First-principles data

Q: What does ωB97X-D3(BJ) give for gaseous Ge(dmae)2 (name: bis(2-dimethylaminoethoxo)germanium)?
A: The Ge Hirshfeld charge is 0.21 e and the Hirshfeld charge on each 2-dimethylaminoethoxo ligand is -0.11 e.